Crystal	Space group	System	Method	Remark	Result
(001)-oriented intermetallic Ag$_{2}$In$_{5}$ surface	C2/m	7.1 Å thick layer	DFT (PBEsol)	doubtful	electronic DOS in a window of about ±0.2 eV centered on the Fermi energy 0.379 states/eV per atom
(11$\bar{2}$0)-oriented In$_{2}$AlP$_{2}$Sb surface	P$\bar{3}$m1	7.6 Å thick layer	r2SCAN meta-GGA	doubtful	electronic DOS in a window of about ±0.2 eV centered on the Fermi energy 0.222 states/eV per atom
thorium rhodium silicide (ThRhSi$_{3}$)	I4mm	(100) surface, 6.4 Å thick layer	r2SCAN meta-GGA	-	electronic DOS in a window of about ±0.2 eV centered on the Fermi energy 0.486 states/eV per atom
intermetallic FeNi$_{2}$	P2/m	-	optB88-vdW	-	electronic DOS in a window of about ±0.2 eV centered on the Fermi energy 0.892 states/eV per atom; spin polarization ratio near the Fermi energy -63.82 %; maximum local spin moment 2.634 μB
(100)-oriented epsilon-Ag$_{3}$Sn surface	-	9.5 Å thick layer	WC	-	electronic DOS in a window of about ±0.2 eV centered on the Fermi energy 0.270 states/eV per atom
orthorhombic Cu2GeSe3	Imm2	(010) surface, 17.8 Å film	r2SCAN meta-GGA	doubtful	electronic DOS in a window of about ±0.2 eV centered on the Fermi energy 0.129 states/eV per atom
(100)-oriented orthorhombic perovskite CaRuO$_{3}$ surface	-	11.1 Å thick layer	DFT (PBEsol)	-	electronic DOS in a window of about ±0.2 eV centered on the Fermi energy 0.647 states/eV per atom; spin polarization ratio near the Fermi energy -14.70 %; maximum local spin moment 0.826 μB
(110)-oriented B2 YAu surface	-	12.7 Å thick layer	DFT (PBE)	-	electronic DOS in a window of about ±0.2 eV centered on the Fermi energy 0.731 states/eV per atom
(010)-oriented intermetallic PtPdMg$_{2}$ surface	C2/m	7.5 Å thick layer	r2SCAN meta-GGA	-	electronic DOS in a window of about ±0.2 eV centered on the Fermi energy 0.377 states/eV per atom
(100)-oriented Pd$_{2}$GeSi surface	P2$_{1}$	14.8 Å thick layer	r2SCAN meta-GGA	-	electronic DOS in a window of about ±0.2 eV centered on the Fermi energy 0.349 states/eV per atom
TiWCP	R3m	(11-20) surface, 6.3 Å film	DFT (PBEsol)	-	electronic DOS in a window of about ±0.2 eV centered on the Fermi energy 0.710 states/eV per atom
HfTaC2	R-3m	(11-20) surface, 6.4 Å film	r2SCAN meta-GGA	-	electronic DOS in a window of about ±0.2 eV centered on the Fermi energy 0.356 states/eV per atom